DFT results

Rb2LiPO4 (No. 36); r2SCAN shifted to the HSE06 gap; static refractive index n(0) 1.57; high-frequency dielectric constant 2.47; 589 nm refractive index 1.58; birefringence in the long-wavelength limit 0.006; Δn at 589 nm 0.007; Vd 75